DFT results

Formula, Space group, Case, Method, Result
HfTiO, P2/m, 1 + 1 superlattice, DFT-r2SCAN, mean distance from Ti to its 3 nearest neighbours 2.215 Å; mean distance from Hf to its 3 nearest neighbours 2.242 Å
Mn2Fe4SnSi, P4/nmm, 2 + 2 superlattice, PET-OMat-S (machine-learned potential), formation energy -0.13 eV per atom